Computed values

With LC-ωPBE-D3(BJ)/SMD//B3LYP-D4, we obtain for the attack of HCl on Sn(CH3)(OH)2-OSn(OH)2CH3 (a cluster representing a tin-oxo resist) that breaks the Sn–O bond in water (3 further explicit waters, etchant at 1 mol/L, its parts already together, a path on which the metal first binds the new group) (remark: this method missed its lab check; the vibrations don't confirm a saddle; includes the metal's uptake of water; the metal may hold too few waters; forms with a further bridge, which can be much lower, were left out) a Gibbs energy of the second transition state relative to the separated reactants (Sn-O breaks, 25 °C) of -48.2 kJ/mol.
Calculations on interstitial O in amorphous In-Zn oxide (In:Zn = 1:2) (at a site where it rests at charge 0 as a peroxide ion, with O bonded to In at 2.18 Å, In at 2.23 Å, In at 2.32 Å, and O bonded to Zn at 2.02 Å, Zn at 2.05 Å, Zn at 2.27 Å, Fermi level at the conduction band minimum, against ½O2) with DFT-r2SCAN (remark: a learned potential made the glass; not checked against measurements, and a related check on crystals missed; a single hole may be bound too weakly; one site in one model; includes a lasting rearrangement of the glass; a lower form of another sort isn't counted) yield a formation energy (charge -1) of 0.41 eV.
With DFT-HSE06, we obtain for wurtzite AlN with Li on 8.33% of the cation sites and V on 8.33% of the cation sites (stress-free, one quasi-random Al40Li4V4N48 cell) (remark: the same calculation in r2SCAN+rVV10 missed its lab check; only r2SCAN+rVV10 found the lowest electronic state) an optical permittivity perpendicular to c of 4.85 and an optical permittivity along c of 5.30.
With HISS, we obtain for a Si dangling bond (backed by three O) near the interface of SiO2 on Si0.75Ge0.25(001) strained to Si (3.6 Å into the amorphous SiO2 from interface 2) (remark: one site in one model; the same calculation in HSE06 missed its lab check) an effective correlation energy U (charge 0) of 1.99 eV.
Calculations on a free-standing HfO2 slab (parent phase: non-polar orthorhombic Pbcn, orientation: (110), cation layers: 3) (indexed on a 4.9 × 5.7 × 5.2 Å cell, bare) with LDA on r2SCAN+rVV10 geometries (remark: not checked against measurements) yield a surface energy (mean of both faces) of 1.6 J/m², an energy relative to the bulk monoclinic (P21/c) phase of 839.4 meV per cation, an energy of the crystal that it was cut from relative to the bulk monoclinic (P21/c) phase of 184.9 meV per cation and a magnitude of the difference between its faces' vacuum levels of 0.00 eV.
With RPBE//rev-vdW-DF2, we obtain for Ru(0001) with adsorbed CHCCHCCHCHO (remark: the same calculation in rev-vdW-DF2 missed its lab check on binding energies) a harmonic free energy of adsorption at 10 Pa (200 °C) of -2.59 eV, a harmonic free energy of adsorption at 10 Pa (300 °C) of -2.24 eV and a harmonic free energy of adsorption at 10 Pa (400 °C) of -1.89 eV.
Calculations on a Zn atom (neighbours O at 1.93, 1.98, 2.05 and 2.20 Å; nearest metal Ga at 2.78 Å; 1.87 Å from the defect) at an O vacancy (charge +1; the missing O was bonded to 1 In, 1 Ga and 2 Zn; nearest metals Zn at 1.9 Å, Ga at 2.0 Å, In at 2.5 Å, Zn at 2.9 Å and Ga at 3.7 Å) in a-InGaZnO4 (cooling rate 3 K/ps) with LAK on r2SCAN geometries (remark: a learned potential made the glass; this form is never the stable one in HSE06) yield a net s spin on the atom (in its PAW sphere) of 0.007 electrons, a net p spin on the atom (in its PAW sphere) of 0.013 electrons and a net d spin on the atom (in its PAW sphere) of 0.022 electrons.
With r2SCAN on PBEsol geometries, we obtain for randomly placed Ru vacancies in tetragonal Ru2Al3 intermetallic (I4/mmm) (12.0 per 100 lattice sites, or 30% of the Ru sites) a density of states at the Fermi level of 0.32 states/(eV atom).